{"formula": "clean (110) surface of InAs", "case": "reaction Sb (adatom) + As (top layer) → Sb (top layer) + As (adatom) (an adatom's exchange into the top layer), 1.57 nm² supercell", "xc": "HSE06-D3(BJ)//r²SCAN+rVV10", "remark": "not checked against measurements", "forward activation energy [eV]": 0.79, "reverse activation energy from an intermediate [eV]": 0.54}
{"formula": "amorphous SiO2 with 4.1 F per nm²", "case": "etch step (*O)SiF3 + HF(g) + H2O(g) → *OH + H2O(g) + SiF4(g) (HF breaking the last Si-O back bond, with H2O as the proton's relay; once the site has reacted with 2 HF), at the Si that starts bonded to F at 1.56, F at 1.57, F at 1.57 and O at 1.60 Å, whose 1.60 Å bond breaks, 1.45 nm² cell", "xc": "r²SCAN+rVV10", "remark": "this method missed its lab check on barriers; a higher saddle may lie on the way; one patch of a glass that a learned potential made; one site of one small amorphous model; the saddle covers only part of the step; the saddle may be that of another motion; the surface is metastable, as it has a lower form", "forward barrier from the adsorbed state [eV]": 0.66, "transition-state energy relative to the separated reactants [eV]": -0.56, "transition-state energy relative to the adsorbed products [eV]": 0.49, "overall energy barrier (largest increase from any state to a subsequent one, including desorption) [eV]": 1.21}
{"formula": "clean strained-Ge (001) surface (2×1, −3.0% in-plane strain)", "case": "reaction Si2H6(g) → SiH3* + SiH3* (dissociative adsorption; the two halves go to the two atoms of one dimer) at whichever two nearby dimer atoms give the lowest path (bare Ge and bare Ge), 2.41 nm² supercell", "xc": "r²SCAN+rVV10", "remark": "this method missed its lab check on barriers; a lower path may exist", "Ea (relative to the adsorbed state) [eV]": 0.99, "transition-state energy relative to the separated reactants [eV]": 0.44, "reverse barrier [eV]": 2.39, "overall energy barrier (largest rise from any state to a later one) [eV]": 0.99}
{"formula": "β-Si₃N₄(0001) with 6.0 × 10^14 cm⁻² NH₂ and 6.0 × 10^14 cm⁻² NH", "case": "etch step (*N)2SiF2 + HF(g) → (*N)SiF3 + *NH (HF breaking the Si-N back bond; once the site has reacted with 1 HF; the site also has a dative bond to *NH2), 1.50 nm² supercell", "xc": "RPBE//r²SCAN+rVV10", "remark": "r2SCAN+rVV10 missed its lab check on barriers; a higher saddle may lie on the way", "activation energy Ea, referenced to the adsorbed state [eV]": 1.57, "transition-state energy relative to the separated reactants [eV]": 1.02, "reverse barrier [eV]": 1.48}
{"formula": "bare Co(0001)", "case": "reaction AlMe2* → AlMe* + Me* (further dissociation; following AlMe3 → AlMe2* + Me*; the grafted Al is bonded to three Co of the surface), 0.84 nm² cell", "xc": "rev-vdW-DF2//r²SCAN+rVV10", "remark": "not checked against measurements", "activation barrier, largest rise from a minimum to a saddle [eV]": 0.09, "reverse barrier [eV]": 0.53}
{"formula": "(10-14) MgCl₂ surface", "case": "ligand transfer Cl* + Hacnac → acnac* + HCl (acnac = 4-iminopent-2-en-2-olate), which hands acnac to a top Mg atom (originally bonded to 5 Cl), 1.56 nm² supercell", "xc": "HSE06-D3(BJ)//r²SCAN+rVV10", "remark": "r2SCAN+rVV10 missed its lab check on barriers", "activation energy Ea, referenced to the adsorbed state [eV]": 1.75, "transition-state energy relative to the separated reactants [eV]": 0.24, "ETS − E_products(ads) [eV]": 0.11}
{"formula": "pristine AlN(10-10)", "case": "reaction PH3(g) → PH2* + H* (dissociative adsorption; PH2 goes to the Al atom and H to the N atom) at two bonded surface atoms (bare Al and bare N), cell area 1.23 nm²", "xc": "r²SCAN+rVV10", "remark": "this method missed its lab check on barriers", "forward barrier from the adsorbed state [eV]": 0.85, "transition-state energy relative to the separated reactants [eV]": -0.31, "reverse barrier [eV]": 2.17}
{"formula": "glassy ZrSiO₄", "case": "reaction Si-O + NH3 → Si-NH2 + H-O of one molecule with one Si-O bond, for cleavage of one typical Si–O bond of length 1.68 Å, Si center bound to 4 O, departing O bound to 2 Si and 1 Zr, angles at O of 87° and 123° to the bond", "xc": "PBE0-D3(BJ) on r²SCAN+rVV10 geometries", "remark": "barely checked against measurements; a learned potential made the glass; other bonds change too; probably about 0.2 eV too low, to judge by coupled cluster on molecules; the search is unsure in glasses with a metal; the highest of 3 saddles; includes the molecule's move from another atom, where it may react more easily; a higher saddle may lie on the way", "Ea (from the molecule's lowest state next to the bond) [eV]": 2.53}